Q: What does HSE06 give for HfAs2O7 (R-3)?
A: The average volume per atom is 17.4 Å3/atom.

Task: estimate the r2SCAN result for AgAu2In2 (P-3m1).
Answer: average volume per atom 21.2 Å3/atom

Q: What does r2SCAN give for Ir2F9 (P1)?
A: The average volume per atom is 13.7 Å3/atom.

Task: estimate the r2SCAN result for LiGaH4 (I41/amd).
Answer: average volume per atom 10.4 Å3/atom